Simulation summary

MgHgO$_{2}$ (#156) by PBEsol (remark: doubtful) -> isotropic aggregate V$_{S}$ 1.482 km/s, Debye temperature Θ$_{D}$ from the average sound velocity 206.4 K
In$_{3}$AlSb$_{4}$ (#25) by r2SCAN+D3(BJ) -> isotropic aggregate V$_{S}$ 2.169 km/s, Debye temperature Θ$_{D}$ from the average sound velocity 224.4 K
In$_{3}$GaAl$_{2}$P$_{6}$ (#156) by PBEsol -> isotropic aggregate V$_{S}$ 3.112 km/s, Debye temperature Θ$_{D}$ from the average sound velocity 364.1 K
Sn$_{7}$Si$_{5}$ (#5) by PBEsol -> isotropic aggregate V$_{S}$ 2.674 km/s, Debye temperature Θ$_{D}$ from the average sound velocity 291.0 K
TaNbN2 (C2) by MACE-MPA-0 (machine-learned potential) -> isotropic aggregate V$_{S}$ 3.897 km/s, Debye temperature Θ$_{D}$ from the average sound velocity 585.1 K
InGaAlSb3 (Cm) by PBEsol -> isotropic aggregate V$_{S}$ 2.257 km/s, Debye temperature Θ$_{D}$ from the average sound velocity 238.8 K
NbMoN$_{2}$ (#25) by PBEsol -> isotropic aggregate V$_{S}$ 4.872 km/s, Debye temperature Θ$_{D}$ from the average sound velocity 741.7 K
wurtzite SiGe (P63mc) by MACE-MPA-0 (machine-learned potential) -> isotropic aggregate V$_{S}$ 3.485 km/s, Debye temperature Θ$_{D}$ from the average sound velocity 411.9 K
YScInN$_{3}$ (#63) by PET-OMat-S+D3(BJ) (machine-learned potential) -> isotropic aggregate V$_{S}$ 4.205 km/s, Debye temperature Θ$_{D}$ from the average sound velocity 592.6 K
Pb2ZrTiO6 (R3m) by r2SCAN -> isotropic aggregate V$_{S}$ 2.011 km/s, Debye temperature Θ$_{D}$ from the average sound velocity 283.9 K
fcc aluminum by LDA -> isotropic aggregate V$_{S}$ 3.614 km/s, Debye temperature Θ$_{D}$ from the average sound velocity 478.5 K; vs measured: transverse speed of sound 3.13 km/s (at 5 MHz), Debye temperature 420 K (cubic)
InN (indium(III) nitride) (#216) by rev-vdW-DF2 -> isotropic aggregate V$_{S}$ 2.736 km/s, Debye temperature Θ$_{D}$ from the average sound velocity 363.2 K; vs measured: InN (wurtzite, P63mc): Debye temperature 660 K (calorimetric, calorimetry)
SnS$_{2}$ (tin(IV) sulfide) (#122) by r2SCAN+rVV10 -> isotropic aggregate V$_{S}$ 1.733 km/s, Debye temperature Θ$_{D}$ from the average sound velocity 191.2 K
TiTaAl2 (Pmmm) by PBEsol -> isotropic aggregate V$_{S}$ 3.109 km/s, Debye temperature Θ$_{D}$ from the average sound velocity 409.4 K
zinc-blende SnGe by PBEsol -> isotropic aggregate V$_{S}$ 2.337 km/s, Debye temperature Θ$_{D}$ from the average sound velocity 252.9 K
open-framework silicon (Si24) by SCC-DFTB (tight binding) -> isotropic aggregate V$_{S}$ 4.835 km/s, Debye temperature Θ$_{D}$ from the average sound velocity 570.8 K; vs measured: Si (cubic, Fd-3m): transverse speed of sound 5.344 km/s (0 K); Si (diamond, Fd-3m): Debye temperature 625 K (mean value)